First-principles data

At the PET-OMat-S (machine-learned potential) level, tetragonal Cu2HgPbS4 [I-42m] ((001) plane strained biaxially by -1%) shows an average volume per atom of 23 Å³/atom. According to rVV10, PdNiTe4 [P2/m] has an average volume per atom of 25 Å³/atom. At the rVV10 level, tetragonal BaMnSi [P4/nmm] shows a magnetic moment of 0.7 μB/atom. At the vdW-DF2 level, orthorhombic HfMoTaW [Pmmm] shows a density of states N(E) averaged over approximately EF ± 0.2 eV of 1.357 states/eV per atom, a ⟨vF⟩ of 4.625 10⁵ m/s, an unscreened plasma energy averaged over polarisation directions of 7.504 eV and a ⟨ρλ⟩ (orientational average) of 5.090 10⁻¹⁶ Ω m². At the Stillinger-Weber (force field) level, rhombohedral CdHgSSe [R3m] shows a K0 of 59 GPa. According to HSE06+D3(BJ), monoclinic AsBi3S3Te3 [Pm] (with the lattice vectors of Bi3SbS3Te3) has a computed lowest direct bandgap of 0.678 eV. According to DFT-PBEsol, tetragonal InNbTiZn [P4mm] has a computed E_gap of 0.0 eV. According to r2SCAN+rVV10, Sn5Se6 [C2/m] has a density of states N(E) averaged over approximately EF ± 0.4 eV of 0.382 states/eV per atom.